First-principles data

PBE+D3(BJ) gives a two-dimensional (2D) nanosheet of SSeW [P3m1] (2 layers) an ionisation energy of 4.49 eV.

DFT (r2SCAN) predicts that the (100) surface of Rb2SiBrI5 [I4mm] (11.8 Å film) has an ionisation energy of 5.89 eV.

Measurements on CdSe (wurtzite, P63mc) find an ionisation energy of 6.62 eV ((110) face, photothreshold). HSE06@PBE predicts that zincblende cadmium(II) selenide (110) [F-43m] (13.2 Å film) has an ionisation energy of 6.25 eV.

DFT (PBEsol) predicts that ordered Zr0.5Ti0.5O2 (110) [Pmc2_1] (3.6 Å film) has an ionisation energy of 7.43 eV.

HSE06@PBE gives a sheet of MoSTe [R3m] (1 layer) (remark: doubtful) an ionisation energy of 6.06 eV.

Experimentally, MgO (Fm-3m) has an ionisation energy of 9.1 eV (UPS). DFT (PBEsol) predicts that rocksalt magnesium monoxide (110) (12.0 Å film) has an ionisation energy of 4.70 eV.

PBE+D3 gives a two-dimensional (2D) nanosheet of ordered Sb2Se2.5S0.5 an ionisation energy of 5.23 eV.

PBE+D3(BJ) predicts that a sheet of Sb2SSeTe [P21/m] (1 layer) has an ionisation energy of 5.09 eV.

hybrid DFT (HSE06) predicts that the (100) surface of LiGaO2 (lithium metagallate) [Pna2_1] (10.8 Å film) has an ionisation energy of 6.79 eV.

DFT (PBEsol) gives CdPbSe2 (100) [Pmn2_1] (6.1 Å film) an ionisation energy of 4.95 eV.

DFT (PBE) gives the (11-20) surface of ScAlO3 (scandium orthoaluminate) [R3c] (10.1 Å film) an ionisation energy of 6.54 eV.

DFT (PBE) predicts that S4SnZr (110) [Imma] (10.2 Å film) has an ionisation energy of 6.15 eV.